HSE06+D3 run on alpha-CF4 (space group C2/c), at 1 GPa (remark: doubtful: the pseudopotential, basis or grid may have caused an error) finished: theoretical bandgap energy = 12.11 eV
evGW0@PBEsol run on Mo₃S₄Se₂ (space group Cm, monoclinic) finished: theoretical bandgap energy = 1.28 eV
PBEsol run on WPd₇ (space group I4/mmm, tetragonal), at 1.5 GPa finished: theoretical bandgap energy = 0.00 eV
r2SCAN+rVV10+SOC run on BaAgCuBi₂ (space group P4/nmm, tetragonal), on the lattice of BaAgCuSb2 finished: theoretical bandgap energy = 0.00 eV